Calculated properties

r2SCAN+U gives iron uranate (FeUO4) in I41/amd a net spin moment of 0.0 Bohr magnetons per atom.

r2SCAN+rVV10 predicts that Br4 Fe1 Na1 in P212121 has an energy of decomposition with release of solid Br of 0.59 eV per Br atom and a weight loss as bromine in the first decomposition step of 6.7 %.